Computed values

[MACE-MPA-0 (machine-learned potential)] Sn3AuN [#221]: stiffness matrix element C11 = 85.77 GPa, stiffness matrix element C12 = 60.84 GPa, stiffness matrix element C44 = -2.15 GPa
[PET-OMat-S (machine-learned potential)] In2GaB6 [#166]: stiffness matrix element C11 = 331.3 GPa, stiffness matrix element C12 = 126.1 GPa, stiffness matrix element C13 = 58.25 GPa, stiffness matrix element C33 = 127.7 GPa, stiffness matrix element C44 = -22.78 GPa